{"formula": "SnHfO4(010)", "sg": "Cmmm", "case": "O-terminated, with HfSnO2 beneath, from the bulk band edges", "xc": "r²SCAN", "electron affinity (EA) [eV]": 5.29}
{"formula": "Ru2Ca2O7", "sg": "Fd-3m", "case": "point defect V_Ca^{×}, Ca-rich", "xc": "r²SCAN", "ΔEf [eV]": 9.21}
{"formula": "Cd4OS3(110)", "sg": "Pmn21", "case": "CdO-terminated, with Cd beneath, from the bulk band edges", "xc": "r²SCAN", "electron affinity (EA) [eV]": 4.79}
{"formula": "molysite (FeCl3)", "case": "(10-14) slab, Cl-terminated, with FeCl2 beneath, from the bulk band edges", "xc": "HSE", "electron affinity (EA) [eV]": 5.86}
{"formula": "SrZnSnP2O8", "sg": "P-1", "case": "point defect La_Sr", "xc": "DD-RSH-CAM", "(0/1+) level relative to the valence band maximum [eV]": 4.53, "donor ionization energy (0/1+) [eV]": 1.38, "acceptor ionization energy (1-/0) [eV]": 4.54, "(1-/0) level's depth below the conduction band minimum [eV]": 1.38}
{"formula": "hexagonal La2O3", "sg": "P-3m1", "case": "point defect C_La", "xc": "HSE", "remark": "C_La can rearrange into a lower defect; another spin is within 0.1 eV", "μ_spin(q = +4) [μB]": 3}
{"formula": "RuSi4P4", "sg": "P1", "case": "point defect V_P, site 1a at 0.16 0.02 0.32, in the growth that favours it most", "xc": "r2SCAN with HSE06 band edges", "energy of formation for net charge +1 with the electron chemical potential at the VBM [eV]": 1.67, "energy of formation for net charge 0 with the electron chemical potential at the VBM [eV]": 2.76, "energy of formation for net charge -1 with the electron chemical potential at the VBM [eV]": 4.04, "energy of formation for net charge -2 with the electron chemical potential at the VBM [eV]": 5.90, "energy of formation for net charge -3 with the electron chemical potential at the VBM [eV]": 7.80}
{"formula": "SnHgSe(01-12)", "sg": "P3m1", "case": "Hg-terminated, with Se beneath and, on the other side, Sn-terminated, with Se beneath", "xc": "r2SCAN+rVV10", "avg. surface energy γs [J/m2]": 0.36, "mean direction-averaged surface stress (tensile positive) [N/m]": 0.4}
{"formula": "HfBa3F10", "sg": "Cmcm", "case": "point defect Sm_Ba, site 4c at 0 0.11 0.25", "xc": "r2SCAN with HSE06 band edges", "remark": "further charges may be stable", "non-4f unpaired-electron count for net charge +1": 0.00, "non-4f unpaired-electron count for net charge 0": 1, "non-4f unpaired-electron count for net charge -2": 1, "non-4f unpaired-electron count for net charge -3": 0.00}
{"formula": "GaPdHo(101)", "sg": "Pnma", "case": "HoPd-terminated, with Ho beneath", "xc": "r²SCAN", "specific surface energy [J/m2]": 1.21}
{"formula": "ceria (CeO2)", "sg": "Fm-3m", "case": "interstitial B", "xc": "r2SCAN with HSE06 band edges", "remark": "further charges may be stable", "number of unpaired electrons per defect of charge +3": 0.00, "number of unpaired electrons per defect of charge +2": 1}
{"formula": "ordered Ga0.25Al0.75N", "sg": "Pmn21", "case": "point defect Si_Al, site 2a at 0 0.83 0.5, in the growth that favours it most", "xc": "r2SCAN with HSE06 band edges", "energy of formation for net charge +1 with the electron chemical potential at the VBM [eV]": -2.72, "energy of formation for net charge 0 with the electron chemical potential at the VBM [eV]": 2.19, "energy of formation for net charge -1 with the electron chemical potential at the VBM [eV]": 7.92}
{"formula": "m-HfO2", "case": "(Si_Hf + W_Hf) complex", "xc": "PBE0", "remark": "some electrons of Si_Hf–W_Hf(-3) may be the host's own", "(3-/2-) level relative to the valence band maximum [eV]": 5.90, "(4-/3-) level relative to the valence band maximum [eV]": 6.05}
{"formula": "CaCuP", "sg": "P63/mmc", "case": "Ca vacancy", "xc": "HSE", "acceptor ionization energy (1-/0) [eV]": 0.01, "(1-/0) level's depth below the conduction band minimum [eV]": 0.40, "(2-/1-) level relative to the valence band maximum [eV]": 0.04, "(2-/1-) level's depth below the conduction band minimum [eV]": 0.37}
{"formula": "ordered Mg0.5Cd0.5Te0.75Se0.25", "sg": "C2", "case": "point defect F_Te, site 2a at 0 0.26 0", "xc": "HSE", "(1-/1+) level relative to the valence band maximum [eV]": 1.75, "(1-/1+) level's depth below the conduction band minimum [eV]": 0.57}
{"formula": "PtHo3(001)", "sg": "Pnma", "case": "Pt-terminated, with Ho beneath", "xc": "r²SCAN", "specific surface energy [J/m2]": 1.25}
{"formula": "CdGeP2 chalcopyrite", "xc": "r²SCAN", "dNN(Ge–P) [Å]": 2.34, "dNN(Cd–P) [Å]": 2.56}
{"formula": "diamond-cubic C", "case": "migration of the Au interstitial, q = +1", "xc": "HSE", "three-dimensional diffusion barrier [eV]": 5.05}
{"formula": "La3Co2Al3", "sg": "C2/m", "case": "(20-1) surface, ending in half a plane of La over La and Al", "xc": "r²SCAN", "specific surface energy [J/m2]": 1.02}
{"formula": "wurtzite HgSe(11-20)", "case": "HgSe-terminated, with HgSe beneath", "xc": "r2SCAN+rVV10", "direction-averaged surface stress (tensile positive) [N/m]": 0.3}
{"formula": "Bi4In2S9", "sg": "P-3c1", "case": "S on In's site", "xc": "r2SCAN+rVV10 with HSE06 band edges", "0–0 transition energy for hole capture starting from charge state 0 [eV]": 0.65, "relaxation energy E_rel (hole capture, initial charge 0) [eV]": 0.65, "mean energy of the phonons coupled to hole capture by a centre of charge 0 [meV]": 12, "Huang–Rhys factor S (lower bound, hole capture, q = 0)": 55.8, "classical energy barrier for hole capture by multiphonon emission at charge 0 [eV]": 0.00}
{"formula": "Y4Ag2GaAl", "sg": "R-3m", "case": "(10-11) surface, ending in Al over Y", "xc": "r²SCAN", "work function Φ [eV]": 3.70}
{"formula": "Bi6HfO8(PO4)2", "sg": "C2", "case": "F on O's site, site 2b at 0 0.76 0.5", "xc": "r2SCAN with HSE06 band edges", "number of unpaired electrons per defect of charge +1": 0.00, "number of unpaired electrons per defect of charge 0": 1, "number of unpaired electrons per defect of charge -1": 0.00}
{"formula": "Heusler GaPd2Sc(110)", "case": "GaPd2Sc-terminated, with GaPd2Sc beneath", "xc": "r²SCAN", "direction-averaged surface stress (tensile positive) [N/m]": 2.3}